- α-cristobalite SiO<sub>2</sub>(101) slab bearing 4.9 single silanols (≡Si-OH) per square nanometer of surface, band of the antisymmetric C-H stretch of CH3 bonded to N (the higher in wavenumber of 2 such; one mode per cell) at the reacting site after the step O-HfCl3* + MeNH2 → O-HfCl2(NHMe)* + HCl (earlier: HfCl4 binds at O-H and loses Cl as HCl), 1.6 nm² cell: rev-vdW-DF2 (remark: such values missed their lab check in r2SCAN+rVV10; the product may have lower forms) ω<sub>harm</sub> 3032 1/cm